Computed values

With vdW-DF3-opt2, we obtain for Ti8Si2C3N (Cm) a density of states within about 0.4 eV of the Fermi energy of 0.490 states/eV per atom. With PET-OMat-S (machine-learned potential), we obtain for tetragonal BeHg3S4 (I-42m) an average volume per atom of 23.0 Å³/atom.